aqueous complex formation ([Fe(H2O)6]^2+ + C2H8N2 = [Fe(C2H8N2)(H2O)4]^2+ + 2 H2O), ligand, in any protonation state: ethylenediamine by PBE0-D3(BJ)/SMD//B3LYP-D4 with no outer waters (remark: the same calculation in ωB97M-V/SMD missed its lab check; the method's mean absolute error on like measurements is 8.8 log units) → binding constant expressed as log10 K at 25 °C 11.4
the aqueous equilibrium [Ru(C2H3N3)(H2O)5]³⁺ + C2H3N3 ⇌ [Ru(C2H3N3)2(H2O)4]³⁺ + H2O, ligand, in any protonation state: 1,2,4-triazole by r2SCAN-D4/SMD//B3LYP-D4 with 12 explicit outer waters (remark: the same calculation in ωB97M-V/SMD missed its lab check; the method's mean absolute error on like measurements is 1.9 log units) → binding constant expressed as log10 K at 25 °C 6.5
formation of the neutral aqueous complex [FeCl3(H2O)3] from [FeCl2(H2O)4]⁺ and Cl⁻ with release of H2O by ωB97M-V/SMD//B3LYP-D4 with no outer waters (remark: this method missed its lab check; the method's mean absolute error on like measurements is 8.1 log units) → binding constant expressed as log10 K at 25 °C 9.9, standard reaction free energy ΔG° at 25 °C -56.7 kJ/mol
the aqueous equilibrium [Cu(H2O)6]²⁺ + C3H5NO2S²⁻ ⇌ [Cu(C3H5NO2S)(H2O)3] + 3 H2O, ligand, in any protonation state: L-cysteinate by PBE0-D3(BJ)/SMD//B3LYP-D4 with 12 explicit outer waters (remark: the same calculation in ωB97M-V/SMD missed its lab check; the method's mean absolute error on like measurements is 2.2 log units) → binding constant expressed as log10 K at 25 °C 23.1
substitution of H2O in [Ni(H2O)6]²⁺ by Br⁻ to give [NiBr(H2O)5]⁺ in water by PBE0-D3(BJ)/SMD//B3LYP-D4 with 12 explicit outer waters (remark: the same calculation in ωB97M-V/SMD missed its lab check; the method's mean absolute error on like measurements is 2.2 log units) → binding constant expressed as log10 K at 25 °C 0.3
the aqueous equilibrium [PtCl2(H2O)2] + Cl⁻ ⇌ [PtCl3(H2O)]⁻ + H2O by PBE0-D3(BJ)/SMD//B3LYP-D4 with 12 explicit outer waters (remark: the same calculation in ωB97M-V/SMD missed its lab check; the method's mean absolute error on like measurements is 2.2 log units) → binding constant expressed as log10 K at 25 °C 4.0
reaction of [Ni(H2O)6]²⁺ with C3H3N2⁻ in water to give [Ni(C3H4N2)(OH)(H2O)4]⁺ and H2O, ligand, in any protonation state: imidazole by ωB97M-V/C-PCM//B3LYP-D4 with no outer waters (remark: the same calculation in ωB97M-V/SMD missed its lab check) → binding constant expressed as log10 K at 25 °C 14.6
complexation equilibrium [IrCl4(H2O)2]⁻(aq) + Cl⁻(aq) ⇌ [IrCl5(H2O)]²⁻(aq) + H2O by ωB97M-V/C-PCM//B3LYP-D4 with no outer waters (remark: the same calculation in ωB97M-V/SMD missed its lab check) → binding constant expressed as log10 K at 25 °C 3.6